DFT results

At the HISS level, the (001) surface of Ti3Zn2N [P4132] (8.4 Å film) (remark: doubtful: it includes the strain energy of another functional's geometry) shows a surface energy of 2.20 J/m2. At the r²SCAN level, tetragonal Rh3BSn(100) surface [I4/mcm] (11.4 Å thin film) shows a surface energy of 1.69 J/m2. According to r²SCAN, the (10-10) surface of TiCoGe [P63mc] (13.7 Å film) has a surface energy of 2.50 J/m2. At the PET-MAD-S 1.6 (machine-learned potential) level, orthorhombic Sc2S3(001) surface [Fddd] (21.8 Å thin film) shows a surface energy of 0.62 J/m2. According to LDA, monoclinic NiAuSn6(100) surface [C2/m] (9.4 Å thin film) has a surface energy of 0.80 J/m2. At the PBEsol level, tetragonal Pr2BiO2(101) surface [I4/mmm] (3.8 Å thin film) shows a surface energy of 0.83 J/m2. According to PBEsol, tetragonal Fe8Si(101) surface [I4/mmm] (6.2 Å thin film) has a surface energy of 3.17 J/m2. According to PET-MAD-S 1.6 (machine-learned potential), the (100) surface of CaPtSiGe2 [I4mm] (4.4 Å film) has a surface energy of 0.85 J/m2. At the r2SCAN+SOC level, cubic Rh6Al2B(111) surface [Fm-3m] (13.5 Å thin film) shows a surface energy of 2.00 J/m2. According to r²SCAN, rhombohedral CdGaSbTe(11-20) surface [R3m] (6.6 Å thin film) has a surface energy of 0.40 J/m2. At the HSE06 level, the (010) surface of PdCu5Zn6 [Cmmm] (17.2 Å film) (remark: doubtful: it includes the strain energy of another functional's geometry) shows a surface energy of 1.29 J/m2. According to r²SCAN, orthorhombic RaAg2SnSe4(001) surface [I222] (8.5 Å thin film) has a surface energy of 0.28 J/m2. At the PBEsol level, hexagonal CaAu3Zn3(0001) surface [P6_3/m] (6.3 Å thin film) shows a surface energy of 0.97 J/m2. At the WC level, cubic TaCoCuAl(110) surface [F-43m] (10.5 Å thin film) (remark: doubtful: it includes the strain energy of another functional's geometry) shows a surface energy of 2.51 J/m2. According to WC, rhombohedral BaNi2Si(11-20) surface [R-3m] (12.0 Å thin film) (remark: doubtful: it includes the strain energy of another functional's geometry) has a surface energy of 1.12 J/m2. At the BEEF-vdW level, trigonal TiCo2P2(11-20) surface [P-3m1] (3.6 Å thin film) (remark: doubtful: it includes the strain energy of another functional's geometry) shows a surface energy of 1.80 J/m2. At the SG4 level, orthorhombic In2SnO5(001) surface [Cmcm] (5.2 Å thin film) (remark: doubtful: it includes the strain energy of another functional's geometry) shows a surface energy of 1.27 J/m2. According to r²SCAN, the (001) surface of SrRuPb2O6 [P21/c] (4.1 Å film) (remark: doubtful: it includes the strain energy of another functional's geometry) has a surface energy of 0.72 J/m2. At the PBEsol level, the (100) surface of CoPt8 [I4/mmm] (16.5 Å film) shows a surface energy of 2.40 J/m2. According to r2SCAN+SOC, hexagonal La3RhPt2Sn3(10-10) surface [P-62m] (6.6 Å thin film) (remark: doubtful: it includes the strain energy of another functional's geometry) has a surface energy of 1.19 J/m2. At the PBEsol level, orthorhombic Ti3MoPt(010) surface [Cmcm] (7.9 Å thin film) shows a surface energy of 2.27 J/m2. According to r2SCAN+D3(BJ)-ATM, tetragonal BaAgBi(100) surface [P4/nmm] (10.0 Å thin film) has a surface energy of 0.68 J/m2. According to r²SCAN, orthorhombic PtSbSe(100) surface [Pmn2_1] (10.2 Å thin film) has a surface energy of 0.69 J/m2. At the r2SCAN+SOC level, cubic La2AuGe(110) surface [Fm-3m] (10.5 Å thin film) (remark: doubtful: it includes the strain energy of another functional's geometry) shows a surface energy of 0.76 J/m2.